First-principles data

According to a photovoltaic cell's simulation (drift-diffusion, with HSE06's gap and AMSET on r2SCAN's bands), Ca<sub>8</sub>As<sub>5</sub>Br [I-4, No. 82] has a photovoltaic efficiency η under lamplight of 9.5 %, a fill factor (FF) under the lamp of 80 %, a short-circuit current per unit incident power under lamp illumination of 115 mA/W and an open-circuit voltage under lamp illumination of 1.03 V.

At the a photovoltaic cell's simulation (drift-diffusion, with HSE06's gap and AMSET on r2SCAN's bands) level, GaAlSeS2 [Cmc21] shows a photovoltaic efficiency η under lamplight of 0 %.

According to a photovoltaic cell's simulation (drift-diffusion, with HSE06's gap and AMSET on r2SCAN's bands), HgZnSeS [R3m] has a photovoltaic efficiency η under lamplight of 11.6 %, a fill factor (FF) under the lamp of 65 %, a short-circuit current per unit incident power under lamp illumination of 448 mA/W and an open-circuit voltage under lamp illumination of 0.40 V.

At the a photovoltaic cell's simulation (drift-diffusion, with HSE06's gap and AMSET on r2SCAN's bands) level, Mg<sub>2</sub>ZnS<sub>3</sub> [Cc, No. 9] shows a photovoltaic efficiency η under lamplight of 0 %.

According to a photovoltaic cell's simulation (drift-diffusion, with HSE06's gap and AMSET on r2SCAN+U's bands), MgHg<sub>2</sub>Se<sub>3</sub> [Imm2, No. 44] has a photovoltaic efficiency η under lamplight of 1.591 %, a fill factor (FF) under the lamp of 39 %, a short-circuit current per unit incident power under lamp illumination of 396 mA/W and an open-circuit voltage under lamp illumination of 0.10 V.

According to a photovoltaic cell's simulation (drift-diffusion, with HSE06's gap and AMSET on r2SCAN's bands), LaSiTe<sub>3</sub> [R-3, No. 148] (light: lamp, lifetime: 1, gap: HSE06, bands: semilocal) has a photovoltaic efficiency η under lamplight of 16.5 %, an open-circuit voltage under lamp illumination of 0.54 V, a short-circuit current per unit incident power under lamp illumination of 426 mA/W and a fill factor (FF) under the lamp of 71 %.

At the a photovoltaic cell's simulation (drift-diffusion, with HSE06's gap and AMSET on r2SCAN's bands) level, MgSiAsP [Cc, No. 9] (light: lamp, lifetime: 1, gap: HSE06, bands: semilocal) shows a photovoltaic efficiency η under lamplight of 3.39 %, an open-circuit voltage under lamp illumination of 0.74 V, a short-circuit current per unit incident power under lamp illumination of 63 mA/W and a fill factor (FF) under the lamp of 73 %.

According to a photovoltaic cell's simulation (drift-diffusion, with HSE06's gap and AMSET on r2SCAN's bands), hexagonal InGaO3 [P63/mmc] has a photovoltaic efficiency η under lamplight of 0 %.